Computed values

crystal; space group; system; method; remark; surface formation energy [J/m^2]; lab value
(0 0 1) silver pertechnetate surface; I4_1/a, tetragonal; 5.5 Å film; DFT (LDA); -; 0.37; -
VCrAs2 (vanadium chromium arsenide); Pmc2_1, orthorhombic; (0 1 0) surface, 12.3 Å film; DFT-PBEsol; -; 2.45; -
Au3AgIn intermetallic; P3m1, trigonal; (11-20) surface, 6.9 Å film; DFT (LDA); doubtful: it includes the strain energy of another functional's geometry; 1.14; -
AlB2N3; I-4m2; (100) surface, 8.1 Å film; DFT-PBEsol; -; 2.22; -
(0 1 0) WGeSi surface; Fmm2, orthorhombic; 20.9 Å film; DFT-r2SCAN; doubtful: it includes the strain energy of another functional's geometry; 2.11; -
(1 1 1) L12 Co3Nb surface; Pm-3m, cubic; 6.2 Å film; DFT-PBE; doubtful: it includes the strain energy of another functional's geometry; 2.63; -
C4Si; R-3m; (10-11) surface, 4.8 Å film; DFT-PBEsol; -; 1.73; -
(1 0 0) ferroelectric sodium nitrite surface; -; 7.1 Å film; DFT-PBEsol; -; 0.18; -
RbAuS (rubidium gold sulfide); Cmcm, orthorhombic; (1 0 0) surface, 16.5 Å film; PBEsol+D3(BJ); -; 0.51; -
(1 0 0) ordered CdS0.5Se0.5 surface; Pmn2_1, orthorhombic; 4.2 Å film; MACE-MPA-0 (machine-learned potential); -; 0.23; -
lautite (CuAsS); Pnma; (100) surface, 5.6 Å film; PBE+D3; doubtful: it includes the strain energy of another functional's geometry; 0.74; -
(0 0 1) ReSTe surface; F-43m, cubic; 15.0 Å film; DFT-PBEsol; -; 0.65; -
(11-20) GeSiCSn surface; P3m1, trigonal; 5.6 Å film; DFT-PBE; -; 0.96; -
(11-20) Ga2InAsSb2 surface; P3m1, trigonal; 4.4 Å film; DFT-PBE; -; 0.29; -
(0001) hcp cobalt surface; P6_3/mmc, hexagonal; 18.1 Å film; WC; doubtful: it includes the strain energy of another functional's geometry; 2.48; Co (β (HCP), P63/mmc): mean surface energy 2.1 J/m²
L10 PtFe; P4/mmm; (110) surface, 9.5 Å film; SevenNet-0 (machine-learned potential); -; 1.46; -